First-principles data

(100)-oriented tetragonal intermetallic RhPdGa surface (space group I4mm), 11.6 Å slab by HSE06 -> work function φ 4.2 eV